Simulation summary

Ba2RhIn2 in C2/m | DFT-r2SCAN | states at the Fermi level: 0.63 per eV per atom
YZn9Zr2 in R-3m, No. 166 | DFT-r2SCAN | states at the Fermi level: 0.43 per eV per atom
Ca3Ga2Si2 in Immm, No. 71 | DFT-r2SCAN | states at the Fermi level: 0.24 per eV per atom
BiSc4Te3 in I4/mmm, No. 139 | r2SCAN+rVV10 | states at the Fermi level: 0.62 per eV per atom
Co3Ga2Ge2 in Immm, No. 71 | DFT-r2SCAN | states at the Fermi level: 0.38 per eV per atom
CaPd2Sn in Pmmn, No. 59 | DFT-r2SCAN | states at the Fermi level: 0.38 per eV per atom
RhPtZn in Pm | DFT-r2SCAN | states at the Fermi level: 0.61 per eV per atom
La2NiAu in Pmc21 | DFT-r2SCAN | states at the Fermi level: 0.93 per eV per atom
Ni2AuAl in P4/mmm | DFT-r2SCAN | states at the Fermi level: 0.27 per eV per atom
FeZr in Cmcm, No. 63 | DFT-r2SCAN | states at the Fermi level: 0.94 per eV per atom
Fe13Mn3 in Amm2, No. 38 | DFT-r2SCAN | states at the Fermi level: 0.73 per eV per atom
Ni4ScSi4Zr2 in Immm, No. 71 | DFT-r2SCAN | states at the Fermi level: 0.57 per eV per atom
AuSeSn2 in R-3m, No. 166 | r2SCAN+rVV10 | states at the Fermi level: 0.42 per eV per atom
Al5CoNi4 in P4/mmm, No. 123 | DFT-r2SCAN | states at the Fermi level: 0.38 per eV per atom
Co2Pt7 in Fmmm | DFT-r2SCAN | states at the Fermi level: 0.80 per eV per atom
BSc3Tl in Pm-3m, No. 221 | DFT-r2SCAN | states at the Fermi level: 0.78 per eV per atom
BaMg5Sr4 in P4/mmm, No. 123 | DFT-r2SCAN | states at the Fermi level: 0.85 per eV per atom
MnFePt2 in P4/mmm | DFT-r2SCAN | states at the Fermi level: 0.37 per eV per atom
MoS6Ta3 in P6322, No. 182 | DFT-r2SCAN | states at the Fermi level: 0.099 per eV per atom
MoPdZr2 in P4/mmm, No. 123 | DFT-r2SCAN | states at the Fermi level: 0.61 per eV per atom
La5SbSe4 in Immm | r2SCAN+rVV10 | states at the Fermi level: 0.56 per eV per atom
Mn2Sn in P63/mmc | DFT-r2SCAN | states at the Fermi level: 0.51 per eV per atom
La2Pd3PtGa2 in P3m1 | DFT-r2SCAN | states at the Fermi level: 0.48 per eV per atom
As3Ir4La2Sc in P-4m2, No. 115 | DFT-r2SCAN | states at the Fermi level: 0.45 per eV per atom